harmonic transition-state theory on rev-vdW-DF2 gives Langmuir–Hinshelwood reaction of Rh(acac)* with O* to Rh* + CH3C(O)2CHC(CH3)O* on the Rh(100) facet (acac: acetylacetonate) (remark: this method missed its lab check on barriers) a log10 of the forward rate constant in s⁻¹ at 200 °C, per site at unit coverages of -3.7, a log10 of the forward rate constant in s⁻¹ at 300 °C, per site at unit coverages of -0.8, a log10 of the forward rate constant in s⁻¹ at 400 °C, per site at unit coverages of 1.2 and a 300 °C reverse rate constant per site at unit coverages, log10(k/s⁻¹) of 6.4.
harmonic transition-state theory on r²SCAN+rVV10//rev-vdW-DF2 gives H elimination from adsorbed Ru(C6H6)(chd), giving Ru(cyclo[CCHCHCHCHCH])(chd)* and H*, on Ru(10-15) at a CO precoverage of 5.9 nm⁻² (1.69 nm² cell, chd: 1,3-cyclohexadiene) (remark: the same calculation in rev-vdW-DF2 missed its lab check on clean surfaces' barriers; an adsorbate's ring lies on the surface, and has nearly left its metal; may be too fast, as any rise to the separated fragments isn't counted) a base-10 logarithm of the forward reaction rate constant in s⁻¹ at 200 °C of 7.1, a base-10 logarithm of the forward reaction rate constant in s⁻¹ at 300 °C of 8.2 and a base-10 logarithm of the forward reaction rate constant in s⁻¹ at 400 °C of 8.9.
harmonic transition-state theory on rev-vdW-DF2 gives the elementary step CHCHO* + * → CHCO* + H* on Ir(100) (remark: this method missed its lab check on barriers; the saddle has no imaginary mode on a rigid slab; the saddle is mainly another motion than the bond's breaking) a base-10 logarithm of the forward reaction rate constant in s⁻¹ at 200 °C of 7.4, a base-10 logarithm of the forward reaction rate constant in s⁻¹ at 300 °C of 8.4, a base-10 logarithm of the forward reaction rate constant in s⁻¹ at 400 °C of 9.1 and a 300 °C reverse rate constant per site at unit coverages, log10(k/s⁻¹) of 4.4.